C on O's site next to Si on Hf's site in monoclinic HfO2 (P21/c) (charge -1, spin 1/2, on the O site with 4 Hf at a mean 2.20 Å, about C1 symmetry, nucleus: Hf with 6 O at 2.03 to 2.26 Å and 1 C at 2.38 Å, 2.38 Å from the atom with the most spin) was studied in DD-PBE0 on HSE06 geometries (remark: this charge is never the stable one; the isotropic part lacks core polarization), where its ¹⁷⁷Hf Fermi contact hyperfine interaction equals 84.8 MHz and its dipolar ¹⁷⁷Hf hyperfine coupling constant T (A∥ = a_iso + 2T) equals 10.0 MHz.